{"formula": "F-43m 3C-SiC with 1.56% Sb occupancy of the Si site (7.6×10²⁰ cm⁻³)", "case": "periodic neutral impurities, r2SCAN lattice of the undoped host, spin-orbit coupling neglected", "xc": "r2SCAN", "remark": "the same calculation in HSE06 missed its lab check", "optical effective mass (undoped host with as many electrons in rigid bands) [m_e]": 0.343, "unscreened plasma energy (undoped host with as many electrons in rigid bands) [eV]": 1.74}
{"formula": "a-In–Ga–Zn–O with cation ratio In:Ga:Zn = 2:1:1", "case": "O atom (bonded to 2 In and 2 Zn; 3.09 Å from the defect) at an O vacancy holding one H (charge -1; as H on metal; the missing O was bonded to 2 In and 1 Ga; nearest metals In at 1.9 Å, Ga at 2.1 Å, In at 2.3 Å, Zn at 2.7 Å and Zn at 3.2 Å)", "xc": "LAK on r2SCAN geometries", "remark": "such values missed their lab check; a learned potential made the glass; it may ionize in a larger cell; metals trap two of the electrons, and in HSE06 such forms are almost never as stable as charge +1", "quadrupole coupling C_Q of ¹⁷O [MHz]": -1.21}
{"formula": "one In atom on a free-standing 1H-MoSe2 monolayer with an Se tetravacancy, two adjacent sites vacant in both the top and bottom faces", "case": "relaxed adsorption geometry", "xc": "r2SCAN+rVV10", "Bader charge of In [e]": 0.59, "Hirshfeld moment of In [μB]": 0.00, "net spin moment [μB]": 1, "shortest In-Se distance [Å]": 2.97, "shortest In-Mo distance [Å]": 3.33}
{"formula": "methylated a-SiO2 (SiOCH model) with 2.8 Si-CH3 and 1.4 OH per nm²", "case": "reaction O-H* + CoCp(CO)2 → O-Co(CO)2* + CpH (CoCp(CO)2 = dicarbonyl(cyclopentadienyl)cobalt), 1.45 nm² supercell", "xc": "r2SCAN+rVV10", "remark": "not checked against measurements; one patch of a glass that a learned potential made; the slab may have a lower form", "reaction energy (from the separated reactants to the adsorbed products) [eV]": 0.80}
{"formula": "gas-phase reaction Mo(OtBu)4 → Mo(OH)(OtBu)3 + Me2C=CH2", "xc": "PBE0-D3(BJ)", "remark": "not checked against measurements; a ground state's spin is unsure", "reaction enthalpy at 298 K [kJ/mol]": 64.6, "reaction entropy at 298 K and 1 bar [J/(mol K)]": 207}
{"formula": "D022 Al3Nb", "sg": "I4/mmm", "case": "r2SCAN structure", "xc": "HSE06 + Boltzmann transport with a constant mean free path", "remark": "the same calculation in r2SCAN missed its lab check; the mean Hall coefficient's sign depends on the scattering that is assumed", "ordinary weak-field Hall coefficient at 295 K (negative if electron-like) (field along a) [×10⁻¹⁰ m³/C]": -22.3, "ordinary weak-field Hall coefficient at 295 K (negative if electron-like) (field along c) [×10⁻¹⁰ m³/C]": 97.9, "ordinary weak-field Hall coefficient at 295 K (negative if electron-like) (averaged over directions) [×10⁻¹⁰ m³/C]": 17.8}
{"formula": "Hf_Zr in free-standing monolayer 1T-ZrS2", "xc": "dielectric-dependent range-separated hybrid r2SCAN", "remark": "the defect holds the carrier little better than the perfect sheet does; such values missed their lab check", "transition level above valence band (+2/0) [eV]": 0.23, "transition level below conduction band (+2/0) [eV]": 2.62, "transition level relative to the vacuum level (+2/0) [eV]": -7.27}
{"formula": "Cu2O(111) (clean surface)", "case": "etch step HBr(g) → Br (on 1 Cu) + H (on 1 O) (HBr splitting its H-Br bond, starting over Cu and O), 1.24 nm² surface cell", "xc": "r2SCAN+rVV10", "remark": "not checked against measurements; no saddle was found; the surface is metastable, as it has a lower form", "activation barrier (from the start of the path) [eV]": 0.00}
{"formula": "amorphous ternary oxide containing indium and gallium in a mole ratio of 1 to 1", "case": "O atom (neighbours Ga at 1.92 Å (which has 4 O), In at 2.12 Å (5 O), In at 2.15 Å (5 O); 2.53 Å from the defect) at an O vacancy (charge 0; the missing O was bonded to 3 Ga; nearest metals Ga at 1.5 Å, Ga at 1.7 Å, Ga at 2.5 Å, In at 3.0 Å and Ga at 3.3 Å), spectral broadening 1 eV, measured ZnO peak used as the energy calibration standard", "xc": "r2SCAN with half a core hole", "remark": "such values missed their lab check; a learned potential made the glass", "onset of the O K-edge absorption (where the cross-section reaches 0.25 Mb) [eV]": 530.80, "centroid of the O K-edge absorption (over 528 to 548 eV) [eV]": 538.48, "peak energy of the O K-edge absorption (1st of 4 peaks) [eV]": 533.5, "peak energy of the O K-edge absorption (2nd of 4 peaks) [eV]": 535.5, "peak energy of the O K-edge absorption (3rd of 4 peaks) [eV]": 538.0, "peak energy of the O K-edge absorption (4th of 4 peaks) [eV]": 542.8}
{"formula": "OH-terminated anatase TiO2(001) (4.7 terminal OH nm⁻²)", "case": "O atom (in C6H15O3Ti; bonded to H and Ti; accepting an H bond from O, donating an H bond to O) of the adsorbed product of the step O-Ti(OiPr)3* + H2O → O-Ti(OH)(OiPr)2* + iPrOH (earlier: Ti(OiPr)4 binds at O-H and loses OiPr as iPrOH), coverage = 0.78/nm2", "xc": "r2SCAN ΔSCF on r2SCAN+rVV10 geometries", "remark": "its lab check passed, but had no case like this; the real surface's full reconstruction is left out; the product may have lower forms", "core-level O 1s binding energy (from the vacuum level of the adsorbate-free surface, calibrated to one measured line) [eV]": 536.79, "core-level O 1s binding-energy shift (relative to the substrate's own line) [eV]": 1.14, "initial-state part of the O 1s shift (relative to the substrate's own line) [eV]": -0.23, "final-state (screening) part of the O 1s shift (relative to the substrate's own line) [eV]": 1.37}
{"formula": "uncovered TiN(100) vs. amorphous Si3N4 functionalized with NH2 at 4.3/nm² and NH at 4.3/nm²", "case": "initial uptake of RuO4 after the inhibitor N,N-dimethylaniline (100 Pa; a layer with a one-molecule gap in each cell wherever it stays), p_precursor = 10 Pa", "xc": "transition-state theory on r2SCAN+rVV10 (no better than guessing on published processes)", "remark": "this method missed its lab check on sticking probabilities; first steps on ideal surfaces, not a film's selectivity; one patch of a glass that a learned potential made; the limits are for a further step that takes 1 s or no time; the slab has a lower form; this approach missed its lab check on selectivity", "lower limit of log10 of the uptake rate on TiN(100) over that on Si3N4 (150 °C)": 7.5, "lower limit of log10 of the uptake rate on TiN(100) over that on Si3N4 (250 °C)": 6.9, "lower limit of log10 of the uptake rate on TiN(100) over that on Si3N4 (350 °C)": 6.4, "upper limit of log10 of the uptake rate on TiN(100) over that on Si3N4 (150 °C)": 10.4, "upper limit of log10 of the uptake rate on TiN(100) over that on Si3N4 (250 °C)": 9.2, "upper limit of log10 of the uptake rate on TiN(100) over that on Si3N4 (350 °C)": 8.4}
{"formula": "outward diffusion of O at the ferromagnetic Co(0001) surface", "case": "2.1 × 10¹⁴ O atoms/cm², migration from the most favorable site 2.15–4.3 Å deep to the most favorable one no deeper than 2.15 Å", "xc": "RPBE + harmonic transition-state theory on rescaled rev-vdW-DF2 geometries and vibrations", "log10 of the rate constant in s⁻¹ (200 °C)": -3.8, "log10 of the rate constant in s⁻¹ (300 °C)": -0.9, "log10 of the rate constant in s⁻¹ (400 °C)": 1.2}
{"formula": "glassy InGaZnO4", "case": "O atom (bonded to 1 In and 2 Zn; 3.90 Å from the defect) at interstitial H (charge +1; as a hydroxyl; nearest metals Zn at 2.3 Å, Zn at 2.6 Å, Zn at 2.6 Å, Zn at 2.7 Å and Ga at 2.8 Å)", "xc": "HSE06 on r2SCAN geometries", "remark": "such values missed their lab check; a learned potential made the glass; the sign means little, as η is near 1", "quadrupole coupling C_Q of ¹⁷O [MHz]": 4.88}
{"formula": "gaseous Ti(SiH3)3", "case": "name: tris(silyl)titanium", "xc": "ωB97M-V//ωB97X-D3(BJ)", "remark": "not checked against measurements", "adiabatic electron affinity [eV]": 2.78}
{"formula": "dissociation of adsorbed SiI into adsorbed I and Si on the Si-terminated PtSi(011) surface (lattice parameters b < a < c)", "xc": "rev-vdW-DF2", "remark": "this method missed its lab check", "activation barrier from the adsorbed reactant [eV]": 0.06}
{"formula": "amorphous ternary oxide containing indium and zinc in a mole ratio of 5 to 1", "case": "In atom (bonded to 6 O at 2.13 to 2.20 Å), defect-free, melt-quenched sample 2", "xc": "r2SCAN", "remark": "such values missed their lab check, which had only other elements; a learned potential made the glass", "quadrupole coupling C_Q of ¹¹⁵In [MHz]": -99, "field-gradient asymmetry η": 0.28}
{"formula": "reactant complex of the gas-phase oxygen transfer Ru(tmm)(CO)2 + N2O → RuO(tmm)(CO)2 + N2", "case": "singlet; tmm: trimethylenemethane", "xc": "PW6B95-D3(BJ)//ωB97X-D3(BJ)", "remark": "not checked against measurements", "enthalpy at 298 K relative to the separated reactants [kJ/mol]": -68.0}
{"formula": "W(110) (clean surface)", "case": "reaction HfCl4 → HfCl3* + Cl* at a full inhibitor layer of 1,2-ethanedithiol (bound by ethanedithiol → C2H4* + 2 S* + H2; 2.0 per nm²), 1.48 nm² supercell", "xc": "r2SCAN+rVV10", "remark": "not checked against measurements; an unconfirmed saddle; the inhibitors move aside, over an unknown barrier", "transition-state energy (relative to the separated reactants) [eV]": -1.04, "activation barrier (from the adsorbed state) [eV]": 0.11, "shift of the transition-state energy by the inhibitor (inhibited less uninhibited surface, each at its best site) [eV]": 1.98}
{"formula": "single Rh atom adsorbed on a pseudomorphic Ru single layer on Rh(111)", "xc": "PBEsol", "remark": "the same calculation in r2SCAN+rVV10 missed its lab check on metal adatoms; the added element's arrangement is assumed", "adsorption energy from the free atom (negative if bound) [eV]": -5.925}
{"formula": "polar orthorhombic (Pca21) HfO2 with 50% Zr on the cation sites, the dopants filling adjacent cation planes in turn, normal to the a axis", "case": "zero stress, Hf16Zr16O64 supercell, single domain, axis 1 ∥ long axis, axis 3 ∥ P (fluorite reference)", "xc": "r2SCAN+rVV10", "remark": "not checked against measurements", "piezoelectric constant e33 [C/m²]": -1.53, "piezoelectric constant e31 [C/m²]": -1.60, "piezoelectric constant e32 [C/m²]": -1.67, "piezoelectric constant e15 [C/m²]": -0.24, "piezoelectric constant e24 [C/m²]": 0.68}
{"formula": "Si(100)-(2×1), with one H on each dimer atom", "case": "band of the Si-H stretch of SiH bonded to three Si (2 modes per cell) at the reacting site after the step Si-H* + RuCp2 → Si-Ru(C5H5)* + CpH, 1.2 nm² cell", "xc": "r2SCAN+rVV10", "remark": "the product may have lower forms", "harmonic wavenumber of the band's lowest mode [cm-1]": 2132, "harmonic wavenumber of the band's highest mode [cm-1]": 2139}
{"formula": "[Cu(C4H5NO4)(H2O)]⁻(aq)", "case": "T-shaped, singlet, ligand bound by 1 amine N and 1 carboxyl O; ligand, in any protonation state: iminodiacetate", "xc": "B3LYP-D4/C-PCM with 12 explicit outer waters", "mean bond length from Cu to the ligand's amine N [Å]": 1.977, "mean bond length from Cu to the ligand's carboxyl O [Å]": 2.429, "mean bond length from Cu to water [Å]": 1.956, "number of hydrogen bonds donated to the outer waters": 2, "number of hydrogen bonds accepted from the outer waters": 9}
{"formula": "hexagonal boron nitride", "case": "point defect C(N), at the measured lattice, charge 0, spin 1/2, about D3h symmetry, nucleus: B with 3 N at 1.44 to 1.45 Å, 3.85 Å from the atom with the most spin, mean of 6 alike", "xc": "DD-PBE0 on HSE06 geometries", "isotropic ¹¹B hyperfine coupling a [MHz]": -1.50, "axial ¹¹B hyperfine coupling b (A∥ = a + 2b) [MHz]": 0.38, "quadrupole coupling eQVzz/h of ¹¹B [MHz]": 3.77, "net spin on the atom (in its Voronoi cell) [electrons]": 0.000}
{"formula": "bromellite (beryllium monoxide)", "case": "point defect P(O), -1 charge state, excluding phonon scattering by free carriers, isotropic average", "xc": "r2SCAN + T-matrix and Boltzmann transport", "remark": "this method missed its lab check on dopants that give free carriers; the defect's scattering is probably a little low; the change in the bonds probably reaches beyond the atoms calculated", "threshold defect concentration (lowering the lattice thermal conductivity at 300 K by 10%) [cm⁻³]": 7.8e+18, "threshold defect concentration (lowering the lattice thermal conductivity at 300 K by 50%) [cm⁻³]": 9.8e+19}